DFT results

[DD-RSH-CAM] thortveitite (Sc2Si2O7), rhenium atom occupying a scandium lattice site (Re_Sc), substituted fraction x = 1/8 (remark: doubtful): computed max. energy gap near E_F = 4.462 eV
[DFT (r2SCAN)] Ta3WTi2C6 in P-1, neutral missing tantalum atom (v_Ta) (site 1 of 2), 24 atoms per supercell: mean radial displacement of the defect's first coordination shell (positive outward) = 0.055 Å, maximum host-atom displacement Δr_max = 0.155 Å
[DFT-PBEsol] Cs2IBr3F2 in I4mm: max. Γ phonon freq. (computed cell) = 316.5 1/cm, excess enthalpy over a mechanical mixture of P4/mmm CsI2F and P4/mmm CsBr2F = -19.66 meV atom⁻¹
[AM05] NaCdSbS3 in C2/c, neutral missing sulfur atom (v_S) (4-fold site), 24 atoms per supercell: computed max. energy gap near E_F = 0.934 eV, computed energy of the lowest unoccupied state relative to the highest occupied state = 0.934 eV
[DFT (r2SCAN)] stannite-type Cu2CdSnTe4, germanium atom occupying a cadmium lattice site (Ge_Cd), substituted fraction x = 1/4: lattice parameter along the a axis = 6.264 Å, unit-cell parameter c = 12.39 Å, mean dopant-site bond length (CN = 4) = 2.878 Å, ΔV/V (per-atom volumes) = 0.480 %
[DFT-PBEsol] CoPt in P4/nmm, (001) surface, 21.7 Å film: net spin moment = 1.06 Bohr magnetons per atom
[DFT (r2SCAN)] CoAg3Ti2Al2 in C222 (remark: doubtful: the cell and its end members may not have kept one structure): excess enthalpy over a mechanical mixture of C222 CoAg3Al4 and C222 CoAg3Ti4 = -80.38 meV atom⁻¹
[SevenNet-l3i5+D3(BJ) (machine-learned potential)] RbNaPtC6N6 in P312: VRH shear modulus G = 6.04 GPa, VRH Young's modulus = 16.21 GPa, max. Γ phonon freq. (computed cell) = 2254 1/cm, excess enthalpy over a mechanical mixture of P-31m Na2PtC6N6 and P-31m Rb2PtC6N6 = 10.61 meV atom⁻¹, Hill-averaged Poisson ratio = 0.342, v_L (polycrystal) = 3.135 km s⁻¹
[DFT (r2SCAN)] CoRhCu2Al4 in Cmm2: mass density = 6.497 g cm⁻³, average nearest-neighbor distance ⟨d_NN⟩ = 2.506 Å, average distance d_avg from Rh to the 14 nearest atoms = 2.722 Å, average distance d_avg from Co to the 14 nearest atoms = 2.712 Å
[N12] B2 PdCu in Pm-3m (remark: doubtful: the average over energy may be far from the value at the Fermi level itself, and can even change the other way): density of states N(E) averaged over approximately E_F ± 0.4 eV = 1.063 states/eV per atom
[DFT (r2SCAN)] TlCdSbBr6 in P312, neutral interstitial bromine (Br_i), 27-atom supercell, referenced to the pure elements: defect formation enthalpy ΔH_f = 0.68 eV
[HISS] FeIr2Ga4 in C2/m: net spin moment = 0.37 Bohr magnetons per atom
[hybrid DFT (HSE06)] InSnI3(11-20) slab in R-3, film 8.0 angstroms in thickness: computed band gap = 2.53 eV
[DFT (r2SCAN)] CaNi4Si2(101) slab in I4/mcm, film 7.6 angstroms in thickness: computed band gap = 0.00 eV
[MACE-MPA-0 (machine-learned potential)] Ta4V4Fe3Co in P4/nbm: heat of formation = -0.07 eV/atom
[hybrid DFT (HSE06)] RuAl2 in I4/mmm, Pd substituting for Al, 5.56% Pd: computed energy of the lowest unoccupied state relative to the highest occupied state = 0.000 eV
[DFT (r2SCAN)] PtNiAl2 in I-4m2, iron atom occupying a platinum lattice site (Fe_Pt), substituted fraction x = 1/9: ΔE_sub = 1.92 eV
[DFT (r2SCAN)] Hf2Au3, (110)-oriented film, about 7 Å thick, with mercury in place of the outermost gold: computed band gap = 0.00 eV
[mBEEF] Ba2Rh in P-3m1 (remark: doubtful: it includes the strain energy of another functional's geometry): heat of formation = -0.21 eV/atom
[DFT (r2SCAN)] InGa6P7 in R3m, neutral missing gallium atom (v_Ga) (site 5 of 6), 42-atom supercell, referenced to the pure elements: defect formation enthalpy ΔH_f = 4.74 eV
[hybrid DFT (HSE06)] In3GaTeS3 in Pm, tin atom occupying an indium lattice site (Sn_In) (next to 1 In and 3 S), doped with 16.7% tin: computed max. energy gap near E_F = 0.578 eV, computed energy of the lowest unoccupied state relative to the highest occupied state = 0.000 eV
[DFT (r2SCAN)] Sc3RhGa3Si2(10-10) slab in P-62m, film 17.0 angstroms in thickness: surface energy per unit area = 1.37 J/m2
[DFT (r2SCAN)] P4N3Cl11 in R3, oxygen atom occupying a nitrogen lattice site (O_N), substituted fraction x = 1/6: ΔE_sub = -0.89 eV
[PBEsol+DMFT] RbMnCl2Br in I4/mcm: maximum long-time d-shell magnetic moment in the paramagnetic phase = 4.857 Bohr magnetons, instantaneous d-shell moment (maximum over sites) = 4.871 Bohr magnetons
[DFT-PBEsol] ZrTaCr2O8 in Cmmm, neutral missing chromium atom (v_Cr), 24 atoms per supercell: density of states N(E) averaged over approximately E_F ± 0.4 eV = 0.261 states/eV per atom, spin polarization ratio near the Fermi energy = 96.21 %, net spin magnetisation per cell = 4 Bohr magnetons, max. atomic spin moment m_s = 1.917 Bohr magnetons
[hybrid DFT (HSE06)] ordered Ge0.3Si0.7 in I-4m2, neutral missing silicon atom (v_Si) (site 1 of 4), 50 atoms per supercell: computed max. energy gap near E_F = 0.403 eV, computed energy of the lowest unoccupied state relative to the highest occupied state = 0.000 eV [measured: Ge0.3Si0.7 (alloy, amorphous): optical gap 1.5 eV (film, hydrogenated amorphous alloy)]
[DFT-PBEsol] ScZr4N4 in I4/m, yttrium atom occupying a scandium lattice site (Y_Sc), substituted fraction x = 1/4: density of states N(E) averaged over approximately E_F ± 0.4 eV = 0.354 states/eV per atom
[DFT-PBEsol] RhCo2Pt, (100)-oriented film, about 7 Å thick, with nickel in place of the outermost cobalt: computed band gap = 0.00 eV
[HSE12s] FeAs4(010) slab in C2/m, film 11.2 angstroms in thickness: valence band maximum below the vacuum level = 5.15 eV
[hybrid DFT (HSE06)] Zr6AlGaSe2 in Amm2: mean atomic volume = 21.1 Å³ per atom
[hybrid DFT (HSE06)] Nb2CuSi2(100) slab in Immm, film 7.3 angstroms in thickness: work function Φ = 4.27 eV
[hybrid DFT (HSE06)] Ba2AuSb in P4/mmm, La substituting for Ba, 1 in 16: ΔE_sub = -0.25 eV